Simulation summary

According to vdW-DF-cx, RbTlPdI4 (Pmmm, #47) has an E_form of -0.7 eV/atom.

At the r²SCAN+rVV10 level, SnO(SeO4) (C2/c, #15) shows an E_form of -1.1 eV/atom.